DFT results

When AlB₄N₅ (R3m, #160) ((10-10) biaxial strain, ε = -1%) is calculated with GGA-PBE, the conduction-band effective mass is 0.50 m0.
When a nanosheet of Bi₂Te₂Se (-0.75% in-plane biaxial strain) is calculated with GGA-PBEsol, the conduction-band effective mass is 0.09 m0.
We ran r²SCAN on the potassium gold sulfide KAuS (Cmcm, #63) (-2.4% uniaxial deformation along [001], cell otherwise fixed) and found that its conduction-band effective mass is 0.46 m0.
We ran GGA-PBEsol on ordered ScGa₀.₅Al₀.₅O₃ (P-6m2, #187) and found that its conduction-band effective mass is 0.58 m0.
When HfGeSi₂O₈ (I-4, #82) is calculated with GGA-PBEsol, the conduction-band effective mass is 0.42 m0.
We ran GGA-PBE on ordered Mg₀.₂Cd₀.₄Zn₀.₄O (C2/m, #12) (-2.25% uniaxial strain parallel to [100]) and found that its conduction-band effective mass is 0.16 m0.
We ran LDA on Al₂GaBAs₄ (P-42m, #111) ((001) biaxial strain, ε = +1.2%) and found that its conduction-band effective mass is 0.22 m0.
When ideal β-cristobalite SiO₂ (+1.2% uniaxial strain parallel to [001]) is calculated with GGA-PBE, the conduction-band effective mass is 1.59 m0. As measured, SiO2 (amorphous) has an electron mass of 0.5 m_e (film, tunnelling effective mass, thermally grown thin oxide, Fowler-Nordheim tunnelling).